Computed values

formula  space group  case  functional  remark  result
orthorhombic SnCaO2  Pmmn, orthorhombic  -  rev-vdW-DF2  doubtful  harmonic mean of the directional hole effective masses 0.884 m_e
rhombohedral Al4CdSb4O  R3m, rhombohedral  -  r2SCAN  doubtful: the gap is so narrow that the bands may be inverted  harmonic mean of the directional hole effective masses 0.194 m_e
triclinic HgZn2Te3  P1, triclinic  -  PBEsol  doubtful: the gap is so narrow that the bands may be inverted  harmonic mean of the directional hole effective masses 0.351 m_e
beta-KrF2  P42/mnm  at 1 GPa  r²SCAN+D3(BJ)  -  harmonic mean of the directional hole effective masses 1.947 m_e
triclinic C16H14IN3S2  P1, triclinic  at 6 GPa  r²SCAN+D3(BJ)  doubtful  harmonic mean of the directional hole effective masses 5.572 m_e
monoclinic SbCl5  P21/c, monoclinic  at 4 GPa  r²SCAN+D3(BJ)  doubtful: two programs disagree under rVV10  harmonic mean of the directional hole effective masses 2.072 m_e
Ca5P8  C2/m  +1% biaxial strain in the (001) plane  LDA  -  harmonic mean of the directional hole effective masses 0.620 m_e
rhombohedral VAuO3  R-3, rhombohedral  -  PBEsol  -  harmonic mean of the directional hole effective masses 1.612 m_e; median energy of optical transitions 2.340 eV
tetragonal Ga2BiAg3Se6  I-4, tetragonal  -  r2SCAN  doubtful  harmonic mean of the directional hole effective masses 1.030 m_e
orthorhombic CH2ClI  Pna21, orthorhombic  +1% biaxial strain in the (001) plane  rVV10  -  harmonic mean of the directional hole effective masses 2.780 m_e; E(ε) − E(0) 0.140 meV/atom; average in-plane stress (tensile positive) 0.124 GPa
rhombohedral TaLaSr2O6  R-3, rhombohedral  on the lattice of Ca2LaTaO6  PBEsol  doubtful  harmonic mean of the directional hole effective masses 2.331 m_e
hexagonal GaInO3  P61, hexagonal  -1% uniaxial strain along [0001]  r2SCAN  doubtful  harmonic mean of the directional hole effective masses 5.679 m_e
monoclinic As2SO2  C2, monoclinic  +4.5% biaxial strain in the (001) plane  rev-vdW-DF2  -  harmonic mean of the directional hole effective masses 1.058 m_e; E(ε) − E(0) 14.89 meV/atom; average in-plane stress (tensile positive) 2.671 GPa
monoclinic C12H8AgN5O3  C2, monoclinic  -  r2SCAN  doubtful  harmonic mean of the directional hole effective masses 4.004 m_e
Hf2SnSSe5  P3m1  +2% biaxial strain in the (0001) plane, other dimensions held  r²SCAN+D3(BJ)  -  harmonic mean of the directional hole effective masses 0.779 m_e; E(ε) − E(0) 9.036 meV/atom; average in-plane stress (tensile positive) 2.846 GPa
triclinic C7H6ClNO2  P-1, triclinic  at 6 GPa  rVV10  -  harmonic mean of the directional hole effective masses 2.366 m_e
orthorhombic Ga2Ba2O5  Imma, orthorhombic  -  PBEsol  doubtful  harmonic mean of the directional hole effective masses 1.919 m_e
Cd3STe2  Imm2  -2% biaxial strain in the (001) plane  SOGGA  doubtful  harmonic mean of the directional hole effective masses 0.146 m_e
monoclinic InCdLiSe3  Cm, monoclinic  +2% biaxial strain in the (010) plane  TASK  doubtful  harmonic mean of the directional hole effective masses 0.627 m_e
tetragonal Hg3BeS4  I-42m, tetragonal  -  GLLB-SC  -  harmonic mean of the directional hole effective masses 0.273 m_e
monoclinic C18H10Cl2O2Se2  P21/c, monoclinic  -  rVV10  doubtful  harmonic mean of the directional hole effective masses 1.725 m_e
rhombohedral Al6InP7  R3m, rhombohedral  -2% uniaxial strain along [11-20]  PBEsol  -  harmonic mean of the directional hole effective masses 0.381 m_e; E(ε) − E(0) 3.192 meV/atom; axial stress under uniaxial loading (tensile positive) -2.418 GPa
tetragonal Al2AuLiSe4  I-42m, tetragonal  -  PBEsol  doubtful  harmonic mean of the directional hole effective masses 0.836 m_e
rhombohedral Bi2SbGaS6  R3m, rhombohedral  at 6 GPa  r²SCAN+D3(BJ)  doubtful: the gap is so narrow that the bands may be inverted  harmonic mean of the directional hole effective masses 0.268 m_e